Computed values

Crystal, System, Theory, Remark, Stable charge across the gap of Si0.75Ge0.25 [e]
P on Si's site with added H near the interface of SiO2 on Si0.75Ge0.25(001) strained to Si, "d_int = 3.5 Å (in Si0.75Ge0.25, from interface #1)", r2SCAN, one site in one model; shallow levels aren't counted; the passivant doesn't stay bonded at the defect, 0.00